Simulation summary

Zr4CN (Imma) / DFT-r2SCAN / v_F (rms): 4.05 10⁵ m/s / ω_p,a: 3.26 eV / intraband plasma frequency for b-axis polarisation: 3.18 eV / ω_p,c: 3.13 eV
tetragonal Ga4CuPt (P4/mmm, tetragonal) / DFT-r2SCAN / v_F (rms): 10.69 10⁵ m/s / ω_p,a: 7.75 eV / intraband plasma frequency for b-axis polarisation: 7.75 eV / ω_p,c: 7.23 eV